Calculated properties

Compound	Symmetry	System	Functional	Result
TiAgAl5	P4/mmm	-	DFT-LDA	density of states within about 0.2 eV of the Fermi level 0.388 states/eV per atom
ZrTiAs	I4/mmm	at 5 GPa	DFT (PBEsol)	lowest optical phonon at the zone centre (negative if imaginary) 123.4 cm⁻¹